First-principles data

| formula | space group | functional | surface formation energy [J m⁻²] |
|---|---|---|---|
| Cu2K3O5(001) surface | Cmmm | r²SCAN+U | 0.3 |
| HfLa2O5(10-4) surface | P21/c | r2SCAN | 1.2 |
| CaHgPoTe(010) surface | Pmmm | r²SCAN+rVV10 | 0.4 |
| Fe5LaP3(001) surface | Pnma | r2SCAN | 1.3 |